Crystal & Theory & Remark & Result \\
\hline
a single Ta adatom at a close-packed step of Pt(100) & transition-state theory on RPBE with r2SCAN+rVV10's prefactor & the same calculation in r2SCAN+rVV10 missed its lab check on barriers; the adatom is metastable, as it's lower once it enters or rearranges the surface & Γ_hop per path for step descent at 25 °C 6.3e-25 s⁻¹; Γ_hop per path for step descent at 100 °C 1.5e-17 s⁻¹; Γ_hop per path for step descent at 250 °C 3.8e-09 s⁻¹; Γ_hop per path for step descent at 400 °C 0.00017 s⁻¹ \\
individual Ag adatom at the Pd(111) B-step with triangular microfacets & transition-state theory on PBEsol & the same calculation in r2SCAN+rVV10 missed its lab check on barriers; the program warned about an electronic state & Γ_hop per path for step descent at 25 °C 1200 s⁻¹; Γ_hop per path for step descent at 100 °C 82000 s⁻¹; Γ_hop per path for step descent at 250 °C 1e+07 s⁻¹; Γ_hop per path for step descent at 400 °C 1.4e+08 s⁻¹ \\
individual Ir adatom at the Ru(0001) B-step with triangular microfacets & transition-state theory on r2SCAN+rVV10 with PBEsol's prefactor & this method missed its lab check on barriers; the program warned about an electronic state; the slab's magnetism may be an artefact & Γ_hop per path for step descent at 25 °C 22000 s⁻¹ \\
individual Ni adatom at the Os(0001) B-step with triangular microfacets & transition-state theory on r2SCAN+rVV10 & this method missed its lab check on barriers & Γ_hop per path for step descent at 25 °C 21000 s⁻¹; Γ_hop per path for step descent at 100 °C 870000 s⁻¹; Γ_hop per path for step descent at 250 °C 6.2e+07 s⁻¹; Γ_hop per path for step descent at 400 °C 6.6e+08 s⁻¹ \\
a single Co adatom at a B step (with a triangular microfacet) of Ni(111) & transition-state theory on r2SCAN+rVV10 with RPBE's prefactor & this method missed its lab check on barriers; the adatom is metastable, as it's lower once it enters or rearranges the surface & Γ_hop per path for step descent at 25 °C 0.62 s⁻¹; Γ_hop per path for step descent at 100 °C 210 s⁻¹; Γ_hop per path for step descent at 250 °C 160000 s⁻¹; Γ_hop per path for step descent at 400 °C 6.1e+06 s⁻¹ \\
a single Cu adatom at a B step (with a triangular microfacet) of Ti(0001) & transition-state theory on PBEsol & the same calculation in r2SCAN+rVV10 missed its lab check on barriers & Γ_hop per path for step descent at 25 °C 0.0024 s⁻¹; Γ_hop per path for step descent at 100 °C 2.4 s⁻¹; Γ_hop per path for step descent at 250 °C 6300 s⁻¹; Γ_hop per path for step descent at 400 °C 500000 s⁻¹ \\
single Hf adatom at a square-microfacet (A-type) step on the Ir(111) surface & transition-state theory on PBEsol with r2SCAN+rVV10's prefactor & the same calculation in r2SCAN+rVV10 missed its lab check on barriers & Γ_hop per path for step descent at 25 °C 0.00015 s⁻¹; Γ_hop per path for step descent at 100 °C 0.26 s⁻¹; Γ_hop per path for step descent at 250 °C 1300 s⁻¹; Γ_hop per path for step descent at 400 °C 150000 s⁻¹ \\
single Sn adatom at a close-packed step of W(110) & transition-state theory on RPBE with r2SCAN+rVV10's prefactor & the same calculation in r2SCAN+rVV10 missed its lab check on barriers & Γ_hop per path for step descent at 25 °C 61 s⁻¹; Γ_hop per path for step descent at 100 °C 7900 s⁻¹; Γ_hop per path for step descent at 250 °C 2e+06 s⁻¹; Γ_hop per path for step descent at 400 °C 4.4e+07 s⁻¹ \\